* monoclinic K3TbY2S6 (C2/m, #12): HSE06 (remark: 4f levels left out) theoretical least direct gap 3.67 eV